Task: estimate the r2SCAN result for the P–vacancy complex (PSi–VO) in α-quartz silicon dioxide (P3221) (net charge +1 e) (remark: such values missed their lab check).
Answer: mean initial-state O 1s binding energy shift of 2 atoms at 1.9 Å from the defect centre, relative to the pristine crystal 2.25 eV, initial-state chemical shift of the oxygen 1s binding energy for one atom 2.0 Å from the centre of the defect, referenced to the perfect lattice 2.20 eV, initial-state chemical shift of the oxygen 1s binding energy for one atom 2.6 Å from the centre of the defect, referenced to the perfect lattice 1.21 eV, initial-state chemical shift of the oxygen 1s binding energy for one atom 2.7 Å from the centre of the defect, referenced to the perfect lattice 1.22 eV, initial-state chemical shift of the oxygen 1s binding energy for one atom 2.9 Å from the centre of the defect, referenced to the perfect lattice 1.30 eV and initial-state ΔEB(O 1s) w.r.t. perfect crystal (avg. of 2 atoms at r = 3.4 Å from defect center, lower-valued of 2 site types at this r) 0.75 eV

Q: What does r2SCAN give for a vacancy of O next to interstitial H in α-Al2O3 (R-3c) (charge -3) (remark: such values missed their lab check)?
A: The initial-state O 1s core-level binding-energy shift relative to the perfect crystal (single atom 2.5 Å from the defect center, lower value of the 2 inequivalent sites at that distance) is -1.84 eV, the O 1s BE shift vs. defect-free bulk in the initial-state approximation (single atom 2.5 Å from the defect centre, higher-valued of 2 environments at this distance) is -1.10 eV, the initial-state O 1s core-level binding-energy shift relative to the perfect crystal (single atom 2.6 Å from the defect center, lower value of the 2 inequivalent sites at that distance) is -1.39 eV, the O 1s BE shift vs. defect-free bulk in the initial-state approximation (single atom 2.6 Å from the defect centre, higher-valued of 2 environments at this distance) is -1.02 eV, the initial-state O 1s core-level binding-energy shift relative to the perfect crystal (single atom 2.7 Å from the defect center, lower value of the 2 inequivalent sites at that distance) is -1.16 eV and the mean O 1s BE shift vs. defect-free bulk in the initial-state approximation (2 atoms 2.7 Å from the defect centre, higher-valued of 2 groups at this distance) is -1.00 eV.

Q: What does r2SCAN give for substitutional N on the O site (NO) in monoclinic hafnium dioxide (O site (4 × Hf, 2.14–2.25 Å), q = -1) (remark: such values missed their lab check)?
A: The initial-state O 1s core-level binding-energy shift relative to the perfect crystal (single atom 2.6 Å from the defect center, lower value of the 2 inequivalent sites at that distance) is -0.34 eV, the O 1s BE shift vs. defect-free bulk in the initial-state approximation (single atom 2.6 Å from the defect centre, higher-valued of 2 environments at this distance) is -0.27 eV, the mean initial-state O 1s binding energy shift of 2 atoms at 2.7 Å from the defect centre, relative to the pristine crystal is -0.23 eV, the initial-state chemical shift of the oxygen 1s binding energy for one atom 2.8 Å from the centre of the defect, referenced to the perfect lattice is -0.24 eV, the mean initial-state O 1s binding energy shift of 3 atoms at 3.0 Å from the defect centre, relative to the pristine crystal is -0.21 eV and the initial-state chemical shift of the oxygen 1s binding energy for one atom 3.3 Å from the centre of the defect, referenced to the perfect lattice is -0.23 eV.